{"formula": "monoclinic Zn₂Ge₂AsP₃", "sg": "C2, No. 5", "xc": "DFT-r2SCAN", "remark": "signs depend on the cell's orientation", "electronic term of the EO tensor element r12 [pm/V]": -2.61, "electronic term of the EO tensor element r61 [pm/V]": -2.67, "electronic term of the EO tensor element r32 [pm/V]": 2.44, "electronic term of the EO tensor element r43 [pm/V]": 2.45, "electronic term of the EO tensor element r41 [pm/V]": 2.13, "electronic term of the EO tensor element r52 [pm/V]": 2.06}